Calculated properties

amorphous In-Ga-Zn oxide (In:Ga:Zn = 5:1:6), O atom (bonded to 2 In and 2 Ga; 2.78 Å from the defect) at interstitial H (charge -1; as H on metal; nearest metals Zn at 1.6 Å, In at 2.6 Å, Zn at 2.7 Å, Ga at 3.1 Å and Zn at 3.1 Å) by r²SCAN (remark: such values missed their lab check; a learned potential made the glass; usually not the lowest form at this charge; includes a lasting rearrangement of the glass) -> ¹⁷O quadrupolar coupling constant C_Q 3.47 MHz, η (EFG) 0.51
amorphous InZnO_x (In/Zn = 1/2), O atom (bonded to 4 Zn; 3.03 Å from the defect) at interstitial H (charge -1; as a hydroxyl; nearest metals Zn at 2.2 Å, Zn at 2.5 Å, Zn at 2.6 Å, In at 2.8 Å and In at 2.9 Å) by HSE06 on r²SCAN geometries (remark: such values missed their lab check; a learned potential made the glass; it may ionize in a larger cell; metals trap two of the electrons, and in HSE06 such forms are almost never as stable as charge +1) -> ¹⁷O quadrupolar coupling constant C_Q 1.85 MHz
ordered Hf$_{0.5}$Zr$_{0.5}$O$_{2}$ [Pc], W-vacancy pair (W$_{Hf}$–V$_{O}$), polar orthorhombic phase, Hf and Zr in alternate (001) planes, charge +1, spin 1/2, on the O site with 2 Hf and 2 Zr at a mean 2.19 Å, about C1 symmetry, nucleus: O with 1 W at 2.14 Å, 2 Zr at 2.16 to 2.23 Å, 1 Hf at 2.17 Å and 1 O at 2.45 Å, 2.14 Å from the atom with the most spin by HSE06 -> a$_{iso}$(¹⁷O) 2.92 MHz, ¹⁷O anisotropic HFCC A$_{aniso}$ (A∥ = A$_{iso}$ + 2A_aniso) -3.26 MHz, ¹⁷O quadrupole coupling constant -3.30 MHz, quadrupole asymmetry parameter 0.26, net spin within the atom's Voronoi cell 0.031 electrons, integrated p spin density inside the atomic PAW sphere 0.003 electrons
N on O's site near the interface of amorphous HfO2 on amorphous InGaZn4O7, 4.0 Å into the amorphous InGaZn4O7 from interface 2, at a site bonded to 1 Ga + 2 Zn by HSE06 (remark: one site in one model) -> M$_{tot}$ (spin) for charge state +2 1 μ_B, minimum bond length at the N atom (N–O bond), charge state +2 1.328 Å, intrinsic atomic orbital charge, N atom, q = +2 -0.52 e, Hirshfeld spin population of the most spin-polarized atom, N, charge state +2 0.57 μ_B
S_Si at the (211) twin boundary in C11b WSi$_{2}$, one solute atom per 0.85 nm² by RPBE (remark: not checked against measurements) -> lowest segregation energy, referenced to a substitutional site in bulk WSi$_{2}$ (negative values favour segregation) -1.23 eV
bare monoclinic ZrO2(-111), C atom (bonded to 3 H and C; one of 2 alike) of intact adsorbed ZnEt2, coverage 0.75 per nm² by PBEsol ΔSCF on r²SCAN+rVV10 geometries (remark: its lab check passed, but had no case like this) -> binding energy E$_{b}$ of the carbon 1s level with respect to the vacuum level of the surface without adsorbates (calibrated to one measured line) 289.68 eV
α-cristobalite SiO$_{2}$(101) surface with 4.9 single silanol groups per nm², band of the O-H stretch of hydrogen-bonded OH bonded to Si (the higher in wavenumber of 2 such; one mode per cell) at the reacting site after the step Hf-O-H* + InMe3 → Hf-O-InMe2* + CH4 (earlier: HfCl4 binds at O-H and loses Cl as HCl, then H2O replaces the grafted group's Cl with OH, releasing HCl (three times)), 1.6 nm² cell by PBEsol (remark: such values missed their lab check in r2SCAN+rVV10; noisy force constants; the product may have lower forms) -> harmonic frequency 3105 cm^-1
trimolybdenum silicide [Pm$\bar{3}$n], bound Ar–vacancy pair, with the vacancy on the Mo site,, Ar next to 10 Mo and 4 Si by RPBE on rescaled r²SCAN geometries (remark: not checked against measurements; the small cell strains the interstitial, raising its energy) -> interstitial Ar–vacancy binding energy without zero-point correction (positive = attractive) 6.60 eV, vacancy trap binding energy for the argon interstitial (attraction positive, r2SCAN ZPVE included) 6.62 eV
α-alumina [R$\bar{3}$c], Hf-vacancy pair (Hf$_{Al}$–V$_{O}$), charge -2, spin 1/2, about C1 symmetry, nucleus: O with 4 Al at 1.88 to 1.93 Å, 3.38 Å from the atom with the most spin by r²SCAN on HSE06 geometries -> net spin within the atom's Voronoi cell 0.029 electrons
aluminum nitride, Zr-N pair (Zr$_{Al}$–N$_{i}$), charge +1, spin 1/2, about C1 symmetry, nucleus: Al with 4 N at 1.79 to 1.86 Å, 1.79 Å from the atom with the most spin by PBEsol on HSE06 geometries -> quadrupole coupling constant C$_{Q}$(²⁷Al) 5.18 MHz, net spin within the atom's Voronoi cell 0.007 electrons
the gas-phase dissociation NbF5(OMe2)⁻ → NbF5⁻ + Me2O by ωB97M-V//ωB97X-D3(BJ) (remark: not checked against measurements) -> E$_{diss}$ at 0 K 0.56 eV
antiferrodistortive strontium titanate, Ir substitutional on Ti (Ir$_{Ti}$), charge +2, spin 3/2, about C1 symmetry, nucleus: O with 1 Ir at 1.92 Å, 1 Ti at 2.06 Å and 2 Sr at 2.69 to 2.72 Å, 1.92 Å from the atom with the most spin by HSE06 (remark: some of the distortion may be the host's own) -> principal component of A(¹⁷O) with the smallest absolute value 6.31 MHz, ¹⁷O HFC principal value A$_{ii}$ (second largest in magnitude) -9.23 MHz, oxygen-17 hyperfine interaction tensor eigenvalue farthest from zero -9.47 MHz, core-polarization contribution to the ¹⁷O isotropic hyperfine coupling constant 7.86 MHz
molybdenum mononitride [Pnma], bound P–vacancy pair, with the vacancy on the N site,, P next to 6 Mo and 6 N by r²SCAN -> Bader charge on P -0.90 e, phosphorus atomic volume V from Bader partitioning 13.3 Å³
the transition state of the gas-phase protolysis SiH2I2 + H2O2 → SiHI2OOH + H2, singlet path by ωB97X-D3(BJ) -> breaking silicon–hydrogen bond distance 1.71 Å, Mayer bond index of the breaking Si···H bond 0.55, breaking hydrogen–oxygen bond distance 1.15 Å, Mayer bond index of the breaking H···O bond 0.49, distance between the Si and O atoms of the bond being made 1.83 Å, Si–O Mayer bond order (forming bond) 0.80
ligand redistribution MoO$_{2}$Br$_{2}$(g) + Ga(CH$_{3}$)$_{3}$(g) → MoO$_{2}$(CH$_{3}$)Br(g) + Ga(CH$_{3}$)$_{2}$Br(g) by r²SCAN-D4//ωB97X-D3(BJ) (remark: not checked against measurements) -> enthalpic barrier at 298 K from infinitely separated reactants along the singlet reaction path -8.0 kJ mol⁻¹
Sb-doped diamond (Fd-3m) with [Sb] = 2.8×10²¹ cm⁻³ (1.56 at.% on C sites), periodic array of neutral dopants, at the undoped r2SCAN lattice, no spin-orbit coupling by HSE06 on r²SCAN geometries (remark: not checked against measurements) -> host-core-aligned shift of the valence band maximum (VBM) with doping 0.142 eV, VBM spectral weight 88 %, Sb contribution to the valence band maximum 7.8 %, energy shift of the bottom of the conduction band on doping, with the cores of the host atoms lined up -0.266 eV, remaining spectral weight at the bottom of the conduction band 95 %, projection of the CBM state onto Sb 11 %